First-principles data

HSE gives Ge1 Ru2 Zr1 in Fm-3m, no. 225 a magnetic moment per atom of 0.00 μ_B/atom.
r2SCANh gives O32 Pt1 Sn8 Zn15 in C2/m, no. 12 a magnetic moment per atom of 0.00 μ_B/atom.
r2SCAN+U+rVV10 predicts that Cs1 Mo1 O7 Tc1 in Pma2, no. 28 has a magnetic moment per atom of 0.00 μ_B/atom.
r2SCAN+rVV10 predicts that InAl4Sb4As in R3m has a magnetic moment per atom of 0.00 μ_B/atom.
r²SCAN gives MgCoSi in P4/nmm a magnetic moment per atom of 0.00 μ_B/atom.
r²SCAN predicts that C4 Na1 Y7 in P-6m2, no. 187 (remark: the magnetic order is undecided) has a magnetic moment per atom of 0.02 μ_B/atom.
HSE gives Cu1 N2 Ta1 in Pna2_1, no. 33 a magnetic moment per atom of 0.00 μ_B/atom.
GGA-PBEsol gives Mo2RePt3 in Pmma a magnetic moment per atom of 0.00 μ_B/atom.